1. Ru(0001) (clean), band of the antisymmetric deformation of CH3 bonded to three Ru (2 modes per cell) at the reacting site after the step SiMe3* → SiMe2* + Me* (earlier: SiMe3(NMe2) dissociates at its bond to NMe2), cell area 1.0 nm²: r2SCAN+rVV10 (remark: such values missed their lab check in r2SCAN+rVV10; the product may have lower forms) lower end of the band's harmonic frequency range 1310 1/cm, highest harmonic frequency in the band 1324 1/cm
2. AlN(0001) with 0.75 ML OH and 0.25 ML H2O on the top-layer Al atoms, band of the bend of OH bonded to Al (mixed with the torsion of OH2 bonded to Al; Al-O stretch of OH bonded to Al; the lower in wavenumber of 2 such; 5 modes per cell), cell area 1.0 nm²: r2SCAN+rVV10 (remark: the slab has an unscreened polarization field; noisy force constants) lower end of the band's harmonic frequency range 781 1/cm, highest harmonic frequency in the band 844 1/cm, ω_harm for an E-field along the surface normal 789 1/cm, ω_harm (E ∥ surface) 820 1/cm